Relaxed structures from a DFT study of interstitial K in Al7BN8 (Cm)

They can include metastable forms and reference structures, such as a clean host or a free molecule. Learned potentials proposed many of the starting structures, and made any amorphous part.

A periodic cell (Al42B6KN48, charge -1), relaxed in r2SCAN with forces of up to 0.25 eV/Å left:
97
Lattice="9.7657 0 0.0055 4.8829 -9.1373 0.0027 -0.0177 0 -10.5579" pbc="T T T"
Al 14.585 -9.11 -10.539
Al 4.979 -6.064 -10.494
Al 9.732 -6.08 -10.494
N 12.873 -6.07 -10.505
Al 4.881 -3.021 -10.49
Al 9.862 -3.023 -10.477
N 7.966 -3.001 -10.41
Al 7.389 -1.338 -9.766
Al 2.484 -1.456 -9.703
N 10.435 -1.463 -9.736
Al 7.338 -7.652 -9.626
N 5.459 -7.62 -9.617
N 10.37 -7.583 -9.608
Al 12.26 -7.581 -9.611
N 10.313 -4.572 -9.588
Al 12.178 -4.585 -9.632
N 5.484 -4.527 -9.566
N 5.496 -1.489 -9.6
Al 7.376 -4.573 -9.549
N 8.278 -0.716 -8.295
Al 4.835 -7.625 -7.859
Al 4.735 -1.403 -7.879
Al 9.989 -1.334 -7.942
N 2.891 -1.25 -7.851
N 7.909 -7.778 -7.788
Al 9.822 -7.598 -7.836
N 12.752 -7.278 -7.764
N 2.865 -4.695 -7.816
Al 4.744 -4.597 -7.842
N 8.006 -4.769 -7.729
Al 9.904 -4.541 -7.7
K 7.181 -2.554 -7.266
B 7.298 -9.084 -7.02
N 5.736 -9.013 -6.954
Al 12.268 -8.897 -7.031
Al 7.232 -6.261 -7.018
N 5.44 -6.08 -6.99
N 10.611 -6.137 -7
B 12.165 -6.034 -7.042
Al 2.639 -2.971 -6.97
N 4.846 -2.998 -7.013
N 10.453 -2.876 -7.04
N 5.544 -0.002 -6.996
B 8.376 -4.525 -6.106
N 7.869 -9.103 -5.355
Al 9.764 -9.123 -5.261
Al 4.826 -6.075 -5.253
N 12.73 -6.06 -5.338
N 7.915 -5.955 -5.278
Al 9.888 -5.941 -5.293
Al 9.854 -3.153 -5.276
N 7.965 -0.026 -5.283
Al 4.978 -9.13 -5.247
Al 4.809 -3.031 -5.2
N 7.945 -3.251 -5.092
N 2.959 -3.021 -5.127
Al 7.366 -7.555 -4.359
N 10.316 -7.577 -4.38
Al 12.205 -7.618 -4.387
N 5.492 -1.514 -4.358
N 5.486 -7.566 -4.345
N 5.395 -4.57 -4.286
Al 2.486 -4.548 -4.267
Al 7.392 -1.557 -4.336
Al 2.413 -1.507 -4.314
N 10.318 -1.531 -4.334
N 10.438 -4.574 -4.196
Al 7.234 -4.62 -4.112
N 12.771 -7.698 -2.571
Al 4.928 -7.595 -2.574
Al 9.811 -7.559 -2.59
Al 4.938 -1.513 -2.572
Al 9.817 -1.498 -2.555
N 7.895 -7.441 -2.519
Al 9.828 -4.569 -2.497
Al 4.895 -4.526 -2.491
N 3.018 -1.622 -2.486
N 7.901 -1.397 -2.501
N 7.892 -4.709 -2.37
N 3.02 -4.418 -2.427
N 10.555 -9.1 -1.77
B 12.205 -9.068 -1.77
N 5.522 -9.1 -1.716
Al 7.361 -9.101 -1.702
N 5.681 -6.067 -1.694
N 10.403 -6.094 -1.652
Al 12.241 -6.089 -1.666
B 2.441 -3.037 -1.673
N 5.533 -3.011 -1.665
N 10.563 -3.025 -1.682
B 7.319 -6.068 -1.639
Al 7.371 -3.018 -1.615
N 12.715 -9.031 -0.295
N 7.845 -6.096 -0.066
N 3.003 -3.036 -0.084
N 8.035 -9.093 0.003
Al 9.901 -9.093 0.004

A periodic cell (Al42B6KN48, atomic moments summing to 0.5 μB), relaxed in r2SCAN with forces of up to 0.22 eV/Å left:
97
Lattice="9.7657 0 0.0055 4.8829 -9.1373 0.0027 -0.0177 0 -10.5579" pbc="T T T"
Al 9.886 -9.098 -10.548
Al 14.586 -9.111 -10.531
Al 4.987 -6.064 -10.491
Al 9.732 -6.091 -10.515
N 12.881 -6.07 -10.513
Al 4.886 -3.02 -10.486
Al 9.861 -3.016 -10.498
N 7.969 -3 -10.401
Al 7.393 -1.331 -9.766
Al 12.189 -4.585 -9.655
Al 2.483 -1.46 -9.708
N 10.434 -1.473 -9.731
Al 7.336 -7.66 -9.632
N 5.459 -7.621 -9.611
N 10.372 -7.579 -9.609
Al 12.262 -7.578 -9.614
N 10.319 -4.575 -9.629
N 5.493 -4.527 -9.552
N 5.499 -1.491 -9.591
Al 7.382 -4.567 -9.548
N 8.278 -0.705 -8.292
Al 4.82 -7.63 -7.86
Al 4.719 -1.404 -7.88
Al 9.981 -1.342 -7.938
N 7.911 -7.786 -7.795
Al 9.82 -7.599 -7.839
N 12.73 -7.267 -7.755
N 2.836 -4.693 -7.82
Al 4.726 -4.601 -7.843
Al 9.957 -4.542 -7.793
N 2.869 -1.258 -7.846
N 8.047 -4.752 -7.673
K 7.153 -2.536 -7.284
B 7.291 -9.088 -7.024
N 5.731 -9.017 -6.952
Al 12.262 -8.894 -7.029
Al 7.235 -6.281 -7.03
N 5.443 -6.078 -6.99
N 10.571 -6.106 -6.978
B 12.149 -6.025 -7.032
Al 2.639 -2.974 -6.966
N 4.821 -3.002 -7.009
N 10.409 -2.915 -7.016
N 5.538 -0.003 -6.998
B 8.244 -4.515 -6.106
N 7.875 -9.093 -5.353
Al 4.818 -6.066 -5.255
N 12.713 -6.058 -5.339
N 7.956 -5.922 -5.297
Al 4.886 -0.008 -5.266
N 7.973 -0.03 -5.285
Al 4.983 -9.109 -5.246
Al 9.925 -6.032 -5.246
Al 9.898 -3.07 -5.231
Al 4.791 -3.035 -5.198
N 7.985 -3.282 -5.132
N 2.934 -3.016 -5.121
Al 7.367 -7.554 -4.352
N 10.332 -7.617 -4.361
Al 12.224 -7.634 -4.377
N 5.502 -1.533 -4.359
N 5.493 -7.546 -4.347
N 5.405 -4.565 -4.29
Al 2.466 -4.547 -4.271
Al 7.396 -1.553 -4.34
Al 2.425 -1.49 -4.303
N 10.326 -1.496 -4.314
N 10.397 -4.573 -4.248
Al 7.241 -4.618 -4.088
N 12.783 -7.702 -2.571
Al 4.939 -7.591 -2.567
Al 9.816 -7.574 -2.576
Al 4.947 -1.52 -2.564
N 7.901 -7.433 -2.519
Al 9.83 -4.568 -2.509
Al 4.892 -4.526 -2.491
N 3.027 -1.619 -2.487
Al 9.817 -1.484 -2.538
N 7.904 -1.407 -2.507
N 7.902 -4.703 -2.364
N 3.011 -4.421 -2.441
N 10.563 -9.107 -1.764
B 12.209 -9.068 -1.769
N 5.529 -9.093 -1.707
Al 7.367 -9.1 -1.699
N 5.685 -6.06 -1.691
N 10.408 -6.093 -1.671
Al 12.247 -6.095 -1.671
B 2.448 -3.035 -1.682
N 5.537 -3.018 -1.661
N 10.569 -3.024 -1.7
B 7.32 -6.062 -1.635
Al 7.373 -3.016 -1.605
N 12.717 -9.03 -0.297
N 7.847 -6.095 -0.059
N 3.006 -3.038 -0.093
N 8.039 -9.096 0.004

A periodic cell (Al105B15KN120, atomic moments summing to 0.5 μB), relaxed in r2SCAN with forces of up to 0.22 eV/Å left:
241
Lattice="9.7746 -9.1373 5.2844 -9.7746 -9.1373 -5.2844 4.8652 -9.1373 -10.5552" pbc="T T T"
Al 0.028 -22.858 -13.129
Al 0.005 -19.806 -13.127
N -1.93 -19.707 -13.067
N -1.909 -16.912 -13.067
Al -4.864 -16.751 -13.125
Al 0.012 -16.785 -13.141
Al 0.032 -13.703 -13.139
N 0.784 -21.328 -12.293
B -2.479 -18.298 -12.271
N 0.611 -18.293 -12.279
N 0.755 -15.251 -12.327
N -4.264 -15.239 -12.275
Al -2.425 -15.245 -12.265
N 2.922 -15.273 -10.839
N 2.951 -21.324 -10.693
N -1.921 -18.274 -10.688
N -1.931 -12.19 -10.66
Al -0.022 -18.277 -10.556
Al 0.092 -15.263 -10.564
Al -4.929 -15.238 -10.559
N 3.154 -12.237 -10.607
N 3.094 -24.36 -10.539
Al 0.083 -21.329 -10.543
N 3.089 -18.284 -10.537
N -1.789 -15.242 -10.541
Al 4.816 -15.215 -10.536
Al -0.04 -12.226 -10.546
Al 2.631 -10.652 -9.873
Al -2.428 -16.732 -9.651
Al -2.445 -13.757 -9.659
Al 2.484 -13.77 -9.732
N 0.584 -13.722 -9.668
N 5.581 -13.725 -9.701
N 5.438 -25.917 -9.622
Al 2.465 -22.867 -9.648
N 5.459 -22.817 -9.637
N 0.572 -19.786 -9.637
Al 2.461 -19.778 -9.646
N 5.462 -19.826 -9.635
N 0.598 -16.781 -9.637
Al 2.493 -16.764 -9.645
N -4.31 -16.73 -9.638
N 5.446 -16.72 -9.622
N -4.315 -13.74 -9.642
N 5.419 -10.646 -9.634
N 0.673 -10.747 -9.482
N 3.336 -14.425 -8.259
B 1.536 -11.44 -8.231
N 2.868 -10.556 -8.014
Al 4.927 -22.864 -7.859
Al 0.045 -19.817 -7.851
Al 4.925 -19.807 -7.857
Al 9.811 -19.819 -7.852
Al 4.907 -16.783 -7.85
Al 0.045 -16.743 -7.866
Al 5.053 -13.878 -7.946
Al -4.849 -13.703 -7.86
Al -0.025 -13.731 -7.923
Al -4.846 -10.673 -7.863
Al 4.853 -10.697 -7.855
N 3.01 -22.978 -7.801
N 7.889 -22.722 -7.787
N 7.897 -19.945 -7.789
N 3.009 -19.746 -7.804
N 2.997 -17.099 -7.771
Al 9.83 -16.751 -7.847
N -1.869 -16.626 -7.807
N 7.926 -16.648 -7.779
N -1.907 -13.844 -7.816
N 7.884 -13.83 -7.786
N -6.756 -10.8 -7.807
N -2.07 -10.479 -7.828
Al -0.279 -10.414 -7.811
N 2.994 -7.446 -7.785
N 0.48 -11.997 -7.199
Al 2.465 -21.35 -6.978
N 0.632 -21.322 -6.988
N 5.682 -21.337 -7.009
B 7.308 -21.333 -7.007
N 10.403 -21.322 -6.969
N 0.779 -18.29 -7.02
B 2.432 -18.345 -7.026
N 5.531 -18.301 -6.986
Al 7.372 -18.293 -6.977
N 10.573 -18.294 -6.987
Al 2.506 -15.473 -7.031
N 5.769 -15.31 -6.975
B 7.342 -15.294 -6.962
N -4.085 -15.231 -7.015
B -2.468 -15.232 -7.01
N 0.663 -15.194 -7.02
N 10.411 -15.234 -6.989
B -7.332 -12.183 -7.024
N -4.265 -12.189 -6.999
Al -2.434 -12.191 -6.995
Al 7.27 -12.211 -6.96
N 5.636 -9.171 -7.011
N -4.146 -9.117 -7
B -2.549 -9.095 -7.008
N 0.564 -9.059 -6.962
Al 2.411 -9.051 -6.972
N 5.352 -12.258 -6.938
K 2.731 -12.743 -6.65
N 12.749 -18.222 -5.486
N 2.942 -18.302 -5.382
N 7.893 -15.271 -5.378
N -1.915 -15.217 -5.416
N -6.799 -12.168 -5.412
N -1.957 -9.14 -5.401
N 2.951 -6.096 -5.397
N 3.094 -21.341 -5.254
Al 4.958 -21.341 -5.263
Al 0.112 -18.276 -5.265
Al 4.829 -18.288 -5.286
Al -0.008 -15.209 -5.298
N 3.114 -15.21 -5.265
Al 9.772 -15.245 -5.269
Al -4.914 -12.179 -5.283
N -1.795 -12.172 -5.268
N 7.971 -12.199 -5.252
Al 0.065 -12.124 -5.275
N 3.089 -9.169 -5.252
N 8.037 -18.314 -5.237
Al 9.915 -18.284 -5.224
Al 5.016 -15.246 -5.249
N -6.696 -9.153 -5.246
Al -4.821 -9.139 -5.246
Al -0.054 -9.101 -5.233
Al 4.981 -9.149 -5.243
Al 0.096 -6.086 -5.249
Al 4.959 -12.193 -5.039
N 0.587 -19.824 -4.365
Al 2.467 -19.847 -4.362
N 5.428 -19.789 -4.372
Al 7.277 -19.779 -4.404
Al -2.397 -16.776 -4.388
N 5.473 -16.809 -4.352
Al 7.355 -16.805 -4.364
N 0.599 -16.711 -4.376
Al 2.483 -16.736 -4.362
Al 12.26 -16.71 -4.354
N -4.301 -13.681 -4.359
Al -2.421 -13.674 -4.374
N 0.618 -13.691 -4.401
N 3.246 -12.19 -4.406
N -4.318 -10.685 -4.351
Al -2.441 -10.686 -4.361
Al -7.32 -10.647 -4.361
N 0.596 -10.612 -4.356
N -4.318 -7.6 -4.357
Al -2.44 -7.588 -4.379
N 0.587 -4.543 -4.361
Al 2.462 -4.548 -4.358
N 10.381 -16.744 -4.329
N 5.571 -13.771 -4.301
Al 7.413 -13.718 -4.343
N 10.355 -13.735 -4.349
Al 7.405 -10.678 -4.346
N 5.565 -10.618 -4.307
Al -7.319 -7.668 -4.341
N 0.595 -7.622 -4.338
Al 2.475 -7.643 -4.347
Al 2.485 -10.576 -4.171
Al 2.497 -13.818 -4.127
N -1.86 -16.873 -2.552
Al 0.061 -16.761 -2.594
Al 4.915 -16.731 -2.573
Al 9.794 -16.696 -2.563
Al 0.051 -13.685 -2.595
Al 4.926 -13.729 -2.556
Al 9.82 -13.684 -2.565
Al 0.047 -10.661 -2.566
Al 4.919 -10.631 -2.56
Al 0.042 -7.596 -2.562
Al 4.931 -7.624 -2.567
N -1.877 -7.523 -2.566
N -1.869 -4.702 -2.579
Al 0.047 -4.588 -2.587
N 7.87 -16.875 -2.516
N 3.012 -16.657 -2.513
N -1.859 -13.583 -2.541
N 7.918 -13.584 -2.502
N -1.87 -10.795 -2.527
N 7.915 -10.79 -2.502
N 3.023 -7.706 -2.509
N 3.016 -4.443 -2.516
N 3.006 -10.397 -2.366
N 3.01 -13.966 -2.345
B -2.448 -6.143 -1.761
Al -2.39 -3.078 -1.761
N 0.818 -3.044 -1.765
N 0.647 -18.279 -1.736
Al 2.486 -18.294 -1.707
Al -2.389 -15.227 -1.719
N 0.781 -15.235 -1.732
N 5.516 -15.239 -1.687
Al 7.347 -15.219 -1.696
N 10.565 -15.204 -1.722
B 12.208 -15.214 -1.719
B -2.448 -12.179 -1.726
N 0.659 -12.181 -1.735
Al 2.513 -12.173 -1.731
N 5.675 -12.18 -1.732
B 7.317 -12.173 -1.713
Al -2.409 -9.145 -1.71
N 0.784 -9.122 -1.714
B 2.445 -9.124 -1.653
N 5.53 -9.124 -1.689
Al 7.368 -9.138 -1.698
N 0.632 -6.086 -1.706
Al 2.471 -6.084 -1.689
B 2.441 -15.242 -1.649
N 2.942 -15.268 -0.052
N 7.839 -12.182 -0.125
N 2.96 -9.106 -0.052
Al 0.015 -18.258 -0.023
Al 0.105 -15.226 0.022
Al 4.841 -15.238 0.021
N 7.994 -15.24 0.019
Al -0.008 -12.182 -0.013
N 3.111 -12.182 0.027
Al 4.986 -12.18 0.026
Al 9.74 -12.184 0.006
Al 0.1 -9.133 0.033
Al 4.858 -9.128 0.021
N 8.011 -9.134 0.024
N 3.144 -6.106 0.026
Al 5.008 -6.104 0.027
Al 0.168 -3.076 -0.011
Al 2.477 -13.675 0.918
N 5.471 -13.73 0.921
Al 7.353 -13.741 0.891
Al 2.478 -10.688 0.917
N 5.481 -10.635 0.93
Al 7.363 -10.625 0.902
Al 2.468 -7.566 0.943
N 5.505 -7.641 0.936
Al 2.549 -4.596 0.891
Al 9.829 -10.655 2.691
N 7.912 -10.538 2.743
B 7.352 -9.115 3.521

A periodic cell (Al105B15KN120, atomic moments summing to 0.5 μB), relaxed in r2SCAN:
241
Lattice="9.7746 -9.1373 5.2844 -9.7746 -9.1373 -5.2844 4.8652 -9.1373 -10.5552" pbc="T T T"
Al -4.894 -18.273 -15.825
Al 0.05 -22.846 -13.123
Al 0.06 -19.794 -13.126
N -1.863 -19.683 -13.067
N -1.854 -17 -13.089
Al -4.894 -16.784 -13.148
Al 0.075 -16.781 -13.138
N 0.815 -21.318 -12.279
B -2.442 -18.321 -12.306
N 0.654 -18.283 -12.268
Al -2.511 -15.482 -12.323
N -4.306 -15.261 -12.276
N 0.887 -15.279 -12.291
B -1.511 -13.694 -11.418
N -1.921 -18.243 -10.679
N 3.001 -15.24 -10.669
N 2.973 -21.319 -10.635
Al -0.026 -18.26 -10.56
Al -4.969 -15.235 -10.554
Al 0.201 -15.181 -10.552
N -1.781 -15.093 -10.605
N 3.128 -24.373 -10.532
Al 0.088 -21.318 -10.535
Al 4.886 -21.311 -10.496
N 3.12 -18.264 -10.536
Al 4.894 -15.241 -10.538
Al 0.101 -12.239 -10.533
N 3.111 -12.178 -10.542
N -1.782 -12.457 -10.438
Al 2.423 -22.898 -9.664
N 0.557 -19.761 -9.652
Al 2.419 -19.742 -9.67
N -4.266 -16.705 -9.655
N 5.497 -25.913 -9.617
N 5.517 -22.826 -9.57
N 5.517 -19.792 -9.598
N 0.58 -16.753 -9.643
Al 2.481 -16.774 -9.639
Al -2.399 -16.711 -9.644
N 5.514 -16.735 -9.619
N -4.361 -13.738 -9.613
N 0.705 -13.709 -9.575
Al 2.557 -13.684 -9.618
N 5.473 -13.725 -9.62
N 0.614 -10.696 -9.634
Al 2.497 -10.685 -9.637
N 5.484 -10.639 -9.621
Al -2.532 -13.798 -9.401
N 8.269 -19.019 -8.293
Al 4.75 -22.931 -7.869
Al 4.717 -19.684 -7.897
Al 0.056 -16.712 -7.853
Al 9.798 -16.739 -7.851
Al -4.82 -10.685 -7.875
Al 0.067 -10.671 -7.856
N 2.883 -23.112 -7.837
Al 0.1 -19.814 -7.842
N 2.87 -19.534 -7.841
N 3.02 -16.838 -7.8
Al 4.943 -16.738 -7.849
N -1.856 -16.595 -7.82
N 7.892 -16.4 -7.753
N 7.909 -13.761 -7.784
Al -4.888 -13.697 -7.817
Al 0.09 -13.721 -7.829
Al 4.95 -13.682 -7.831
N 3.046 -13.57 -7.769
N -6.735 -10.779 -7.789
N 3.024 -10.8 -7.792
Al 4.935 -10.68 -7.846
N -1.853 -10.567 -7.806
N 2.985 -7.54 -7.81
N 8.076 -23.095 -7.699
N -1.847 -13.869 -7.695
K 7.123 -20.876 -7.317
N 0.732 -21.322 -7.007
Al 2.664 -21.327 -6.969
N 4.769 -21.315 -7.045
N 10.373 -21.225 -7.044
N 5.546 -18.284 -7.009
N 0.775 -18.232 -7.008
B 2.38 -18.249 -7.045
N 10.675 -18.205 -6.982
Al 7.397 -18.041 -7.042
N -4.077 -15.22 -7.001
N 0.657 -15.225 -6.96
Al 2.5 -15.213 -6.955
N 5.679 -15.202 -6.997
B 7.333 -15.162 -7.001
N 10.42 -15.222 -6.985
B -7.333 -12.186 -6.987
N -4.238 -12.19 -6.989
N 0.816 -12.189 -6.994
B 2.455 -12.192 -6.983
N 5.529 -12.172 -6.973
Al 7.363 -12.163 -6.958
N -4.069 -9.156 -7.025
N 0.636 -9.162 -6.988
Al 2.473 -9.167 -6.974
B -2.444 -9.148 -7.003
N 5.688 -9.149 -7.013
B -2.435 -15.22 -6.94
Al -2.396 -12.183 -6.94
N 2.97 -18.28 -5.377
N 12.77 -18.27 -5.373
N -1.909 -15.235 -5.365
N 7.842 -15.225 -5.363
N -6.796 -12.183 -5.394
N 2.977 -12.186 -5.384
N -1.918 -9.154 -5.4
N 2.927 -6.092 -5.392
Al 4.874 -18.303 -5.283
N 8.005 -18.346 -5.301
Al 9.901 -18.297 -5.272
Al 9.734 -15.236 -5.277
Al -4.898 -12.185 -5.266
Al 4.879 -12.18 -5.255
N -6.627 -9.156 -5.256
Al -4.751 -9.152 -5.262
Al -0.019 -9.157 -5.272
N 3.131 -9.143 -5.254
Al 5.009 -9.139 -5.25
Al 0.096 -6.115 -5.259
Al 4.786 -21.341 -5.213
Al 0.123 -18.24 -5.25
Al -0.004 -15.225 -5.246
N 3.139 -15.224 -5.229
Al 5.017 -15.228 -5.239
N -1.749 -12.186 -5.23
Al 0.131 -12.187 -5.235
N 7.994 -12.172 -5.239
N 2.947 -21.329 -5.122
N 5.509 -19.835 -4.389
Al 7.393 -19.843 -4.356
N 5.496 -16.804 -4.362
Al 7.377 -16.82 -4.37
Al 2.508 -16.721 -4.352
N 10.352 -16.743 -4.358
Al 12.237 -16.728 -4.366
N 10.336 -13.734 -4.369
Al -7.275 -10.639 -4.36
Al 2.497 -10.636 -4.354
Al -7.265 -7.673 -4.384
N 0.592 -7.657 -4.365
N -4.272 -7.603 -4.359
Al -2.39 -7.594 -4.368
Al 2.467 -7.647 -4.389
N 0.557 -19.796 -4.345
Al 2.423 -19.8 -4.325
Al -2.399 -16.786 -4.343
N 0.631 -16.713 -4.334
N -4.271 -13.676 -4.346
Al -2.391 -13.675 -4.339
N 0.617 -13.727 -4.325
Al 2.501 -13.736 -4.336
N 5.494 -13.679 -4.338
Al 7.379 -13.67 -4.341
N -4.272 -10.692 -4.349
Al -2.39 -10.698 -4.346
N 5.505 -10.676 -4.347
Al 7.385 -10.681 -4.339
N 0.613 -10.642 -4.342
N 0.545 -4.575 -4.337
Al 2.406 -4.572 -4.316
Al 0.096 -16.751 -2.562
Al 9.818 -16.794 -2.578
Al 4.965 -16.748 -2.578
Al 4.969 -13.716 -2.561
Al 9.867 -13.685 -2.566
Al 0.086 -10.676 -2.56
Al 4.969 -10.646 -2.567
N 3.036 -7.704 -2.578
Al 0.077 -7.606 -2.586
Al 4.954 -7.615 -2.583
Al -4.673 -4.6 -2.556
Al 0.048 -4.579 -2.558
N -1.809 -16.858 -2.513
N 7.908 -16.911 -2.524
N 3.05 -16.623 -2.501
N 3.05 -13.827 -2.482
Al 0.086 -13.684 -2.544
N -1.834 -13.572 -2.498
N 7.936 -13.579 -2.508
N -1.834 -10.791 -2.506
N 7.942 -10.782 -2.506
N 3.05 -10.553 -2.526
N -1.826 -7.497 -2.529
N -1.865 -4.681 -2.512
N 2.999 -4.445 -2.484
B 12.137 -15.249 -1.765
B 2.474 -9.087 -1.763
N 0.674 -18.268 -1.699
Al 2.512 -18.276 -1.694
N 10.529 -15.267 -1.731
Al -2.381 -15.228 -1.701
N 0.844 -15.22 -1.707
B 2.47 -15.225 -1.702
N 5.554 -15.239 -1.715
Al 7.395 -15.236 -1.711
B -2.421 -12.184 -1.706
N 0.677 -12.178 -1.665
Al 2.523 -12.182 -1.654
N 5.717 -12.187 -1.729
B 7.365 -12.19 -1.708
Al -2.369 -9.137 -1.707
N 0.819 -9.128 -1.749
N 5.556 -9.118 -1.73
Al 7.394 -9.129 -1.706
B -2.393 -6.123 -1.714
N 0.652 -6.096 -1.709
Al 2.489 -6.101 -1.688
Al -2.394 -3.005 -1.721
N 0.815 -3.039 -1.73
N 2.998 -9.05 -0.304
N 3.009 -15.239 -0.096
N 7.923 -12.198 -0.141
Al 0.141 -15.225 0.042
Al 4.913 -15.232 0.008
N 8.004 -15.249 0.021
Al 5.059 -12.175 0.042
Al 9.828 -12.189 -0.015
Al 0.135 -9.123 0.016
Al 4.894 -9.134 0.004
N 8.039 -9.097 0.012
N 3.135 -6.08 0.034
Al 5.009 -6.087 0.043
Al 0.13 -3.042 0.024
N 3.151 -12.163 0.123
N 5.639 -10.631 0.832
Al 2.547 -10.498 0.766
N 5.536 -13.735 0.925
Al 7.425 -13.733 0.9
Al 7.48 -10.63 0.873
Al 2.544 -7.594 0.934
N 5.494 -7.632 0.933
Al 2.495 -4.593 0.931
Al 2.538 -13.724 0.958
Al 5.097 -10.489 2.587
Al 9.84 -10.636 2.721
N 7.944 -10.516 2.757
B 7.378 -9.088 3.586

A periodic cell (Al42B6KN48, charge -2, atomic moments summing to 0.4 μB), relaxed in r2SCAN with forces of up to 0.25 eV/Å left:
97
Lattice="9.7657 0 0.0055 4.8829 -9.1373 0.0027 -0.0177 0 -10.5579" pbc="T T T"
Al 4.971 -6.057 -10.495
Al 9.73 -6.082 -10.492
N 12.865 -6.076 -10.497
Al 4.875 -3.021 -10.49
Al 9.854 -3.03 -10.475
N 7.959 -2.999 -10.401
Al 7.391 -1.337 -9.762
Al 7.34 -7.652 -9.666
Al 2.481 -1.456 -9.743
N 10.428 -1.464 -9.747
N 5.457 -7.618 -9.629
N 10.374 -7.59 -9.61
Al 12.263 -7.591 -9.608
N 10.308 -4.576 -9.576
Al 12.172 -4.593 -9.616
N 5.479 -4.524 -9.557
N 5.497 -1.487 -9.603
Al 7.372 -4.567 -9.531
N 8.264 -0.73 -8.284
Al 9.986 -1.332 -7.951
Al 4.842 -7.617 -7.866
Al 4.725 -1.397 -7.887
N 2.884 -1.254 -7.897
N 7.907 -7.765 -7.837
Al 9.817 -7.6 -7.84
N 12.757 -7.28 -7.761
N 2.861 -4.698 -7.8
Al 4.738 -4.592 -7.835
N 8 -4.759 -7.712
Al 9.9 -4.54 -7.688
K 7.166 -2.55 -7.243
B 7.307 -9.08 -7.049
N 5.726 -9.008 -6.976
Al 12.266 -8.898 -7.025
Al 7.243 -6.271 -7.009
N 5.447 -6.074 -6.99
N 10.609 -6.142 -6.996
B 12.167 -6.036 -7.03
Al 2.643 -2.954 -6.964
N 4.831 -2.99 -7.01
N 10.454 -2.87 -7.04
N 5.543 -0.002 -6.995
B 8.382 -4.523 -6.094
N 7.863 -9.099 -5.509
Al 4.992 -9.13 -5.253
Al 9.742 -9.124 -5.251
N 12.734 -6.056 -5.339
N 7.916 -5.971 -5.267
Al 9.881 -5.941 -5.288
Al 9.871 -3.144 -5.267
N 7.971 -0.027 -5.28
Al 4.837 -6.078 -5.249
Al 4.797 -3.026 -5.194
N 7.957 -3.257 -5.084
N 2.949 -2.991 -5.109
N 10.32 -7.572 -4.383
Al 12.208 -7.619 -4.381
N 5.498 -1.52 -4.36
N 5.499 -7.568 -4.349
Al 7.397 -7.649 -4.308
N 5.397 -4.566 -4.287
Al 2.488 -4.536 -4.259
Al 7.398 -1.559 -4.327
N 10.331 -1.526 -4.334
Al 2.45 -1.432 -4.271
N 10.44 -4.575 -4.192
Al 7.24 -4.635 -4.105
N 12.78 -7.705 -2.568
Al 4.945 -7.59 -2.577
Al 9.773 -7.581 -2.595
Al 4.895 -1.494 -2.578
Al 9.836 -1.504 -2.554
N 7.873 -7.307 -2.456
Al 9.822 -4.578 -2.493
Al 4.89 -4.52 -2.488
N 7.912 -1.393 -2.496
N 7.89 -4.667 -2.362
N 3.019 -4.459 -2.422
N 2.994 -1.759 -2.416
Al 7.402 -9.104 -1.821
N 10.572 -9.103 -1.762
B 12.214 -9.072 -1.77
N 5.542 -9.098 -1.732
N 10.397 -6.109 -1.652
Al 12.236 -6.109 -1.664
N 5.667 -6.047 -1.686
B 2.445 -3.071 -1.66
N 5.527 -2.998 -1.666
N 10.548 -3.048 -1.67
B 7.327 -6.032 -1.629
Al 7.365 -2.999 -1.611
N 12.729 -9.033 -0.292
N 8.03 -9.093 -0.053
N 2.999 -3.066 -0.061
Al 9.893 -9.095 -0.004
Al 14.622 -9.109 -0.007
N 7.845 -6.07 -0.047
